Computed values

We ran rev-vdW-DF2 on *OSiO → *SiO + *O on NbSi₂(101̄2) (Si-terminated) (remark: the surface itself rearranges; the barrier may be too low, as DFT didn't follow the whole path) and found that its TS Si···O distance (bond cleavage) is 2.45 Å, its imaginary frequency of the transition state (magnitude, rigid slab) is 130 cm⁻¹, its q_Bader(ads) at the TS is -2.17 e and its zero-point energy correction to the forward activation energy is -0.03 eV.
We ran rev-vdW-DF2 on the surface reaction OSiO* → SiO* + O* on the Ni-terminated δ-Ni₂Si(100) surface (axes b < a < c) and found that its TS Si···O distance (bond cleavage) is 2.59 Å, its imaginary frequency of the transition state (magnitude, rigid slab) is 137 cm⁻¹, its q_Bader(ads) at the TS is -1.72 e and its zero-point energy correction to the forward activation energy is -0.04 eV.